First-principles data

Hf<sub>2</sub>PdGe<sub>2</sub> [P4/mbm, #127] by DFT (PBEsol) => lowest zone-center optical phonon frequency (negative if imaginary) 70.58 1/cm
SrGa<sub>5</sub> [P6/mmm, #191] by DFT (PBEsol) => lowest zone-center optical phonon frequency (negative if imaginary) 66.07 1/cm